DFT results

| formula | space group | theory | magnetization M [μB per atom] | observed |
|---|---|---|---|---|
| MnNi4 | Cmmm | revTPSS | 1.16 | Ni0.8Mn0.2 (alloy): saturation moment per atom 0.43 μB (96 K, at elevated temperature, not extrapolated to 0 K, magnetization) |